Simulation summary

GaBP2 in R3m, -1.6% equibiaxial strain in (0001) by PBE (remark: doubtful: the gap is so narrow that the bands may be inverted) => hole effective mass (harmonic mean over directions) 0.269 m_e